Computed values

| Crystal | Symmetry | Functional | N(E) within ~0.4 eV of EF [states/eV per atom] |
|---|---|---|---|
| Ca4Al3Si | Pmm2 | HISS | 0.428 |
| monoclinic La₃Pd₅Si | No. 12 | SCAN+rVV10 | 0.477 |